Simulation summary

Q: What does DFT (r2SCAN) give for interstitial carbon in zinc-blende CSi (in its lowest form at each charge) (remark: the spin is unsure; not checked against measurements)?
A: The (+/0) charge transition level above the VBM is 1.29 eV, the pressure dependence of the (+1/0) level above EV, d(ET − EV)/dP is 7 meV/GPa and the pressure coefficient of the depth of the (+1/0) charge transition level below the conduction band edge is -10 meV/GPa.

Task: estimate the hybrid DFT (HSE06) result for a substitutional lithium impurity at the aluminum site in wurtzite AlN in No. 186 (in its lowest form at each charge) (remark: not checked against measurements).
Answer: (-/2-) charge transition level above the VBM 1.80 eV, pressure dependence of the (-1/-2) level above EV, d(ET − EV)/dP 2 meV/GPa and pressure coefficient of the depth of the (-1/-2) charge transition level below the conduction band edge 41 meV/GPa

Task: estimate the hybrid DFT (HSE06) result for oxygen at an interstitial site in TeZn in No. 216 (remark: a lower state may be missing; spin-orbit coupling matters here, and is left out; this method missed its lab check).
Answer: (0/2-) charge transition level above the VBM 1.29 eV and (0/2-) charge transition level below the CBM 1.03 eV

Q: What does r2SCAN with HSE06 band edges give for a substitutional nitrogen impurity at the sulfur site in cubic CdS in No. 216 (remark: this method missed its lab check)?
A: The (0/-) charge transition level above the VBM is 0.67 eV and the (0/-) charge transition level below the CBM is 1.44 eV.

Task: estimate the hybrid DFT (HSE06) result for hydrogen at an interstitial site adjacent to a substitutional carbon impurity at the nitrogen site in c-BN (in its lowest form at each charge) (remark: the pair may not be bound; not checked against measurements).
Answer: (0/2-) charge transition level above the VBM 5.45 eV, pressure dependence of the (0/-2) level above EV, d(ET − EV)/dP 11 meV/GPa and pressure coefficient of the depth of the (0/-2) charge transition level below the conduction band edge -7 meV/GPa

Task: estimate the DFT (r2SCAN) result for hydrogen at an interstitial site adjacent to fluorine at an interstitial site in monoclinic HfO₂ (net spin 0 μB at charge 0 and 1 μB at charge -1) (remark: one charge is never the lowest (negative U); one charge would lose its carrier to a band; this method missed its lab check).
Answer: (0/-) charge transition level above the VBM 4.71 eV and (0/-) charge transition level below the CBM -0.13 eV

Q: What does r2SCAN+rVV10 with HSE06 band edges give for silicon at an interstitial site in 2H-MoTe₂ (remark: a lower state may be missing; a charge may not be stable)?
A: The (+/0) charge transition level above the VBM is 0.09 eV and the (+/0) charge transition level below the CBM is 1.10 eV.

Q: What does dielectric-dependent range-separated hybrid r2SCAN give for an adatom of K on free-standing monolayer 1T-HfS2 (remark: a shallow level, mostly set by the cell's size; depends on the cell's size; such values missed their lab check)?
A: The (+/0) charge transition level above the VBM is 2.39 eV, the (+/0) charge transition level below the CBM is 0.67 eV and the CTL (+1/0) w.r.t. vacuum is -5.11 eV.

Task: estimate the hybrid DFT (HSE06) result for carbon at an interstitial site in alpha-CaF₂ (remark: a lower state may be missing; the host's gap may be too narrow; this method missed its lab check).
Answer: (-/2-) charge transition level above the VBM 7.33 eV, (-/2-) charge transition level below the CBM 2.11 eV, (2-/3-) charge transition level above the VBM 8.83 eV and (2-/3-) charge transition level below the CBM 0.61 eV

Task: estimate the hybrid DFT (HSE06) result for a substitutional tungsten atom in diamond-cubic Ge in No. 227 (in its lowest form at each charge) (remark: the spin is unsure).
Answer: (0/-) charge transition level above the VBM 0.72 eV, pressure dependence of the (0/-1) level above EV, d(ET − EV)/dP -3 meV/GPa and pressure coefficient of the depth of the (0/-1) charge transition level below the conduction band edge 53 meV/GPa

Task: estimate the hybrid DFT (HSE06) result for interstitial Al in alpha-Si3N4 in P31c (remark: a lower state may be missing; a charge may not be stable; the host's gap may be too narrow; this method missed its lab check).
Answer: (2-/3-) charge transition level above the VBM 4.86 eV and (2-/3-) charge transition level below the CBM 1.28 eV

Q: What does PBEsol on r2SCAN geometries give for a single Zn impurity atom in glassy SiO₂ with 1 OH group to 6 Si (mean over cells' lowest sites) (remark: not checked against measurements; the glass is a bond-switching model)?
A: The (2+/0) charge transition level above the VBM is 2.20 eV.